DFT results

ScSeCl in Pmmn, two-dimensional structure, N = 2 layers by r²SCAN+D3(BJ) => directional harmonic mean hole mass ⟨1/m$_h$*⟩⁻¹ 0.367 m₀
KZrF5 in Immm by HSE => theoretical lowest direct bandgap 8.385 eV
Hf3S in I-4 by r²SCAN => cell volume per atom 19 Å³ per atom
Cs2MgCl4 in I4/mmm, (100) surface, 10.1 Å film by HSE => theoretical band gap 5.4 eV
Fe$_2$CoNi$_3$ in Cmmm, neutral vacancy on the cobalt sublattice (V$_\text{Co}$), 36 atoms per supercell by GGA-PBEsol => average DOS within approximately ±0.4 eV of the Fermi level 0.851 states/eV per atom, spin polarisation of the electronic states near the Fermi level -48.08 %, net spin magnetization integrated over the cell 51.95 μ_B, highest spin moment of any atom 2.796 μ_B
Cs2RhF4Cl2 in I4/mmm, neutral Cl vacancy, 36-atom cell, from the pure elements by r²SCAN+D3(BJ) => defect formation energy 1.8 eV
RuPt$_2$Al$_4$ in R-3m, (0001) surface, film thickness 13.7 Å by r²SCAN => surface energy 1.7 J m-2
Hf3Pd2NiGaAl2 in Amm2, (010) surface, 18.2 Å film by HISS (remark: doubtful: it includes the strain energy of another functional's geometry) => surface energy 2.2 J m-2
Ba$_2$Pt$_6$AlP in R-3m, (11-20) surface, film thickness 9.8 Å by WC => average DOS within approximately ±0.2 eV of the Fermi level 0.603 states/eV per atom
NiHfAs$_2$ in P4/nmm by r²SCAN => average DOS within approximately ±0.2 eV of the Fermi level 0.466 states/eV per atom
Nb$_4$VIr$_5$ in P4/mmm by PET-MAD-S 1.6 (machine-learned potential) => formation energy -0.6 eV atom⁻¹
CaZn$_4$Al$_2$ in I4/mmm by HSE => average DOS within approximately ±0.4 eV of the Fermi level 0.342 states/eV per atom
ScNiSn in Pnma, (100) surface, film thickness 13.2 Å by GGA-PBEsol => workfunction 4.3 eV
TaNb$_2$Si$_6$ in C222 by HSE => average DOS within approximately ±0.4 eV of the Fermi level 0.242 states/eV per atom
Ta$_3$Nb$_2$Au in P4/mmm by r²SCAN => lattice parameter along the a axis 3.354 Å, c 9.537 Å
Ta2Pt9Ag in P4/mmm, neutral Ta vacancy, 24-atom cell, from the pure elements by HSE (remark: doubtful: it includes the strain energy of another functional's geometry) => defect formation energy 4.6 eV
Ba$_4$Cu$_3$ in C2/m by PET-OMat-S (machine-learned potential) => formation energy 0.0 eV atom⁻¹
WAs in I41md, (110) surface, 7.1 Å film by LDA (remark: doubtful: it includes the strain energy of another functional's geometry) => surface energy 1.7 J m-2
BaIr$_2$B$_2$ in I4/mmm by r²SCAN => formation energy -0.6 eV atom⁻¹
WFePt2 in P4/mmm by MACE-MPA-0 (machine-learned potential) => lowest zone-center optical phonon frequency (negative if imaginary) 86.90 cm^-1
BaCa2Au2 in Cmc21, neutral Ca vacancy (4-fold site), 30-atom cell, from the pure elements by BEEF-vdW (remark: doubtful: it includes the strain energy of another functional's geometry) => defect formation energy 1.1 eV
Pb$_4$SnS$_5$ in C2/m, neutral interstitial copper atom (Cu$_\text{i}$), 30-atom simulation cell, with respect to the elemental phases by PET-OMAD-S (machine-learned potential) (remark: doubtful: it includes the strain energy of another functional's geometry) => defect formation energy 0.8 eV
TiMo$_7$ in P4/mmm, neutral titanium-on-molybdenum antisite defect (Ti$_\text{Mo}$) (site 4 of 4), 32-site supercell, μ_Mo at the Mo-rich limit by r²SCAN => defect formation energy 0.5 eV
SrZn$_4$Si$_3$ in P4/mmm, neutral silicon-on-zinc antisite defect (Si$_\text{Zn}$), 32-atom simulation cell, with respect to the elemental phases by GGA-PBEsol => defect formation energy 0.7 eV